Simulation summary

| crystal | symmetry | system | functional | remark | calculated band-gap energy [eV] |
|---|---|---|---|---|---|
| rocksaline MgMoN₂ | - | uniaxial [0001] strain of -1% | r2SCAN meta-GGA | - | 0.76 |
| SiGe₇ | P4̄m2 | uniaxial [110] strain of -2% | DFT (PBEsol) | doubtful: the gap is so narrow that the bands may be crossed or inverted | 0.05 |
| BaCuAs₂ | Cmcm | ε_biax = -0.5% in the (001) plane | HSE12 | - | 0.00 |
| Hf₂ZrTiO₈ | Cmmm | - | HSE06 hybrid DFT | - | 4.29 |